DFT results

## TiTe4 in P4/mcc, No. 124
HISS results
V/N: 29 Å^3/atom

## In5SnSb2AsTe in P1
PET-OMat-S (machine-learned potential) results
V/N: 36 Å^3/atom